* Sn4Ta4TeSe3 (space group I4mm): r2SCAN+D3(BJ) (remark: doubtful) bulk elastic modulus 52 GPa
* SrCd2InGe (space group I4mm): PET-OMAD-S (machine-learned potential) bulk elastic modulus 48 GPa
* Ni6SiTa (space group P4/mmm): PET-OMat-S (machine-learned potential) bulk elastic modulus 219 GPa
* AuCr2N (space group Pmmn): PET-OMat-S (machine-learned potential) (remark: not the ground state) bulk elastic modulus 124 GPa
* Cs2AuAs (space group Cmcm): PBEsol+D3(BJ) (remark: doubtful: it relaxed to a cell whose proportions differ from the given one's by over 8%) bulk elastic modulus 30 GPa
* Ba2MgS3 (space group P-3m1): DFT-PBEsol bulk elastic modulus 53 GPa
* HfMgTi2As2 (space group I4mm): DFT-r2SCAN bulk elastic modulus 114 GPa
* Al2Co3PtRh2 (space group Pmmm): MACE-MPA-0 (machine-learned potential) bulk elastic modulus 187 GPa
* Al4As4GaP (space group Imm2), at the lattice parameters of InAl4PAs4: DFT-r2SCAN bulk elastic modulus 64 GPa
* Nb2MoIr (space group Fm-3m): DFT-PBEsol bulk elastic modulus 259 GPa
* Al3InN4 (space group R3m): DFT-r2SCAN bulk elastic modulus 188 GPa
* Co3Ge4RuY2 (space group P-4m2): PET-OMat-S (machine-learned potential) bulk elastic modulus 124 GPa
* Ag2BaGa3 (space group P6/mmm): DFT-PBEsol bulk elastic modulus 66 GPa
* Lu4NO3 (space group Pm-3m), on the lattice of Sc4NO3: SevenNet-l3i5 (machine-learned potential) bulk elastic modulus 362 GPa
* La2Ni2O7 (space group Fd-3m): BEEF-vdW bulk elastic modulus 148 GPa
* FeMnO7Sr3 (space group Cmmm): SevenNet-l3i5 (machine-learned potential) bulk elastic modulus 114 GPa
* Ti3Ni2Al (space group P4/mmm): DFT-PBEsol bulk elastic modulus 144 GPa
* Au2Nb3 (space group I4/mmm): PET-MAD-S 1.6 (machine-learned potential) bulk elastic modulus 147 GPa
* BeCdHgTe3 (space group P3m1): DFT-r2SCAN bulk elastic modulus 44 GPa
* CuLuO2 (space group R-3m): MACE-MPA-0 (machine-learned potential) bulk elastic modulus 130 GPa
* Pd2Si2Sr (space group P4/nmm): DFT-HSE06 bulk elastic modulus 97 GPa
* GeTa (space group Immm): DFT-r2SCAN bulk elastic modulus 172 GPa
* ClHTl2 (space group P4/mmm): DFT (LDA) bulk elastic modulus 27 GPa
* Hf4O4S3Te (space group Amm2): SevenNet-0+D3(BJ) (machine-learned potential) bulk elastic modulus 63 GPa
* Lu6In2N (space group Fm-3m), on the lattice of Sc6In2N: PET-OMat-S (machine-learned potential) bulk elastic modulus 118 GPa
* BaGa2YZn2 (space group P-3m1): SevenNet-l3i5 (machine-learned potential) bulk elastic modulus 44 GPa
* Co2InNi2U (space group C222_1): SevenNet-0 (machine-learned potential) bulk elastic modulus 144 GPa
* BaCdBiCl (space group P4/nmm): DFT-PBEsol bulk elastic modulus 33 GPa
* N2Na2Ti (space group P-3m1), at the lattice parameters of Cu2TiN2: HISS (remark: doubtful: the result may have an error that comes from the set-up or the analysis) bulk elastic modulus 140 GPa
* Re3Pt12Cu (space group P4/mmm): DFT-r2SCAN bulk elastic modulus 286 GPa
* As2Co6Sr (space group P4/mmm): PET-OMat-S (machine-learned potential) bulk elastic modulus 89 GPa
* NiSi2Zr2 (space group Immm): PET-OMat-S (machine-learned potential) bulk elastic modulus 139 GPa